We ran r²SCAN+rVV10 on HgGa2Se2Te2 (C2) and found that its enthalpy of formation is -0.5 eV atom⁻¹.